Simulation summary

Within r2SCAN meta-GGA, the (001) surface of ZrNiSi2 [Cmcm] (9.6 Å film) is found to have a density of states N(E) averaged over approximately E_F ± 0.2 eV of 0.422 states/eV per atom.